First-principles data

When a Si atom (bonded to 4 O at 1.61 to 1.73 Å; 2.9 Å from the defect's centre; 0.3 Å into the amorphous SiO2 from the interface) at an O vacancy (charge +2; 1.3 Å into the amorphous SiO2 from the interface) in a stack of a-SiO2/(-201) β-Ga2O3 heterostructure is calculated with PBEsol ΔSCF on HSE06 geometries (remark: atoms' shifts narrowly missed their lab check; one small model of the interface; includes a wider rearrangement of the stack; atoms move off their sites; the frozen core made Si's shifts 12% too large in test molecules), the ΔBE(Si 2p) vs. the interior mean of defect-free amorphous SiO2 is 0.80 eV, the initial-state term of the Si 2p XPS chemical shift, measured from the mean peak position within the amorphous SiO2 layer of the model without the defect is 1.28 eV and the Si 2p binding energy shift arising from final-state effects, relative to the average line inside the amorphous SiO2 in the absence of the defect is -0.48 eV.

When a Si atom (bonded to 3 O at 1.61 to 1.62 Å and 1 Si at 2.31 Å; bonded to the added O; 0.2 Å into the Si from the Si/SiO2 interface at the channel's upper face) at interstitial O (charge 0; 0.8 Å into the Si from the Si/SiO2 interface at the channel's upper face) in a stack of HfO2/SiO2 on a (001)-oriented silicon substrate is calculated with HSE06 ΔSCF (remark: atoms' shifts narrowly missed their lab check; one small model of the interface; the frozen core made Si's shifts 12% too large in test molecules), the Si 2p binding energy shift with respect to the average in the interior of defect-free silicon is 2.25 eV.

When a Si atom (bonded to 3 O at 1.65 to 1.71 Å and 1 C at 1.84 Å; bonded to the added C; 3.0 Å into the amorphous SiO2 from the electrode's outer plane) at C on O's site (1.4 Å outside the electrode's outer plane) in a stack of amorphous SiO2 between Mo(110) electrodes with 1.8 more O per nm² is calculated with LAK ΔSCF on r²SCAN geometries (remark: atoms' shifts narrowly missed their lab check; one small model of the interface; the stack has a lower, rebuilt form; the frozen core made Si's shifts 12% too large in test molecules), the Si 2p BE shift vs. the same atom without the defect is -0.94 eV.

We ran PBEsol ΔSCF on HSE06 geometries on a Si atom (bonded to 3 O at 1.61 to 1.62 Å and 1 Cl at 2.03 Å; bonded to the added Cl; 3.7 Å into the amorphous SiO2 from the interface) at an O dangling bond (backed by one Si) with Cl in place of the O (charge 0; 5.5 Å into the amorphous SiO2 from the interface) in a stack of SiO2 film on the Si(001) substrate in model 3 (remark: atoms' shifts narrowly missed their lab check; one small model of the interface; the frozen core made Si's shifts 12% too large in test molecules; includes this model's interface dipole) and found that its Si 2p binding energy shift with respect to the average in the interior of defect-free silicon is 3.90 eV, its Si 2p initial-state shift with respect to the average binding energy in the interior of the silicon without the defect is 1.72 eV and its Si 2p final-state shift, referenced to the mean peak position in the interior of the pristine Si is 2.18 eV.

We ran r²SCAN ΔSCF on HSE06 geometries on a Si atom (bonded to 1 H at 1.47 Å, 2 Si at 2.34 to 2.35 Å and 1 Ge at 2.38 Å; bonded to the added H; 4.6 Å into the Si0.75Ge0.25 from the Si0.75Ge0.25/SiO2 interface at the channel's upper face) at a Si vacancy with added 4 H (charge 0; 3.0 Å into the Si0.75Ge0.25 from the Si0.75Ge0.25/SiO2 interface at the channel's upper face) in a stack of HfO2/SiO2 on Si0.75Ge0.25(001) strained to Si (remark: atoms' shifts narrowly missed their lab check; one small model of the interface; the alloy is an ordered stand-in; the frozen core made Si's shifts 12% too large in test molecules) and found that its Si 2p BE shift vs. the same atom without the defect is -0.14 eV.

We ran PBEsol ΔSCF on HSE06 geometries on a Si atom (bonded to 4 O at 1.61 to 1.66 Å; 3.8 Å from the defect's centre; 0.8 Å into the amorphous SiO2 from the interface) at interstitial O (charge 0; 1.8 Å into the amorphous HfO2 from the interface) in a stack of amorphous HfO2 on an amorphous SiO2 substrate (remark: atoms' shifts narrowly missed their lab check; one small model of the interface; includes a wider rearrangement of the stack; atoms move off their sites; the frozen core made Si's shifts 12% too large in test molecules) and found that its Si 2p BE shift vs. the same atom without the defect is 0.15 eV, its Si 2p core-level shift in the initial-state approximation, with respect to the same atom in the absence of the defect is 0.13 eV and its contribution of final-state screening to the silicon 2p XPS shift compared with the same atom without the defect is 0.02 eV.

When a Si atom (bonded to 1 H at 1.65 Å, 3 Si at 2.32 to 2.34 Å and 1 Ge at 2.58 Å; bonded to the added H; 6.6 Å into the Si0.5Ge0.5 from the interface) at interstitial H (charge -1; 7.5 Å into the Si0.5Ge0.5 from the interface) in a stack of fully strained Si0.5Ge0.5 on Si(001) is calculated with r²SCAN ΔSCF on HSE06 geometries (remark: atoms' shifts narrowly missed their lab check; one small model of the interface; the frozen core made Si's shifts 12% too large in test molecules), the Si 2p core-level shift relative to the mean binding energy inside defect-free Si0.5Ge0.5 is -0.45 eV.

We ran HSE06 ΔSCF on a Si atom (bonded to 3 O at 1.62 to 1.65 Å and 1 Si at 2.63 Å; 1.4 Å from the defect's centre; 3.3 Å into the amorphous SiO2 from the interface) at an O vacancy (charge 0; 3.0 Å into the amorphous SiO2 from the interface) in a stack of SiO2/Si0.5Ge0.5(001) system with the in-plane lattice parameter fixed to that of Si (remark: atoms' shifts narrowly missed their lab check; one small model of the interface; the alloy is an ordered stand-in; the frozen core made Si's shifts 12% too large in test molecules) and found that its Si 2p BE shift vs. the same atom without the defect is -0.67 eV.